Calculated properties

When Sc substituting for Ti in TiVAl2 (P4/mmm) (1 in 9) is calculated with r²SCAN, the substitution energy is 0.34 eV. When a Hf substitutional on Zr in K2ZrTaO6 (Fm-3m) (1 in 4) is calculated with r²SCAN+SOC, the substitution energy is -0.22 eV. We ran PET-OMat-S (machine-learned potential) on Cd substituting for Au in BaAgAuS2 (C2/m) (1 in 6) and found that its substitution energy is 0.12 eV. When Pb substituting for Sb (3-fold site) in InSb2Se3 (P-3m1) (1 in 12) is calculated with rVV10, the substitution energy is 0.43 eV. We ran HSE on Se substituting for P in Zn3PBrI2 (Pm) (1 in 4) (remark: doubtful: it includes the strain energy of another functional's geometry) and found that its substitution energy is 0.79 eV. We ran PET-OMat-S (machine-learned potential) on a S substitutional on B in KB6 (Pm-3m) (1 in 24) and found that its substitution energy is -1.07 eV. We ran r²SCAN on a Se substitutional on Cl in LiAgCl2 (I-42d) (1 in 16) and found that its substitution energy is 2.28 eV. We ran r²SCAN+SOC on a N substitutional on Te (site 2 of 2) in ScTe (P63/mmc) (1 in 16) (remark: doubtful: it includes the strain energy of another functional's geometry) and found that its substitution energy is 1.01 eV. When a Ga substitutional on Cd in CsMg2Cd2As3 (Pmmm) (1 in 8) is calculated with HSE (remark: doubtful: it includes the strain energy of another functional's geometry), the substitution energy is 0.61 eV. We ran PET-MAD-S 1.6 (machine-learned potential) on a Cs substitutional on Rb in RbF2 (I4/mmm) (1 in 8) and found that its substitution energy is 0.00 eV. When Te substituting for Se in beta-InSe (P63/mmc) (1 in 16) is calculated with MACE-MPA-0+D3(BJ) (machine-learned potential), the substitution energy is 0.55 eV. We ran r²SCAN+SOC on a Ca substitutional on La (next to 4 Pd and 8 Si) in La2PdSi3 (Fmmm) (1 in 8) (remark: doubtful: it includes the strain energy of another functional's geometry) and found that its substitution energy is 0.66 eV. When a W substitutional on Cr in CrMn2Ni (P4/mmm) (1 in 8) is calculated with SevenNet-l3i5 (machine-learned potential) (remark: doubtful: it relaxed to a cell whose proportions differ from the given one's by over 8%), the substitution energy is 1.00 eV. We ran SevenNet-l3i5 (machine-learned potential) on a Cd substitutional on Fe in tetrataenite (NiFe) (1 in 16) and found that its substitution energy is 1.31 eV. When a Ga substitutional on Ge in CaNiGe (P4/nmm) (1 in 8) is calculated with optB88-vdW (remark: doubtful: it includes the strain energy of another functional's geometry), the substitution energy is 0.29 eV. We ran r²SCAN+rVV10 on In substituting for Cr in MgCrF6 (R-3) (1 in 4) and found that its substitution energy is 2.72 eV. We ran SevenNet-0 (machine-learned potential) on a Be substitutional on Ga in SC16 GaAs (Pa-3) (1 in 32) and found that its substitution energy is 0.31 eV. When a W substitutional on Al (11-fold site) in Pt2Al3 (P-3m1) (1 in 27) is calculated with MACE-MPA-0 (machine-learned potential), the substitution energy is 3.05 eV. When a S substitutional on O in delafossite CuInO2 (1 in 14) is calculated with GGA-PBEsol, the substitution energy is 2.28 eV. When a Mg substitutional on Li (site 2 of 2) in hexagonal LiO (1 in 16) is calculated with HSE, the substitution energy is 1.14 eV. When a Ge substitutional on C (site 3 of 5) in WTi2Si2C5 (R3m) (1 in 20) is calculated with GGA-PBEsol, the substitution energy is 2.95 eV. When an Al substitutional on Mg in ordered Mg0.5Zn1.5SiO4 (Imm2) (1 in 4) is calculated with HSE (remark: doubtful: it includes the strain energy of another functional's geometry), the substitution energy is 2.08 eV. We ran PET-OMat-S (machine-learned potential) on a Ti substitutional on Cu (site 2 of 2) in kesterite Cu2ZnGeTe4 (1 in 8) and found that its substitution energy is -0.10 eV. We ran MACE-MPA-0 (machine-learned potential) on Sn substituting for Pb in K2Pb2O3 (I213) (1 in 8) and found that its substitution energy is -0.71 eV.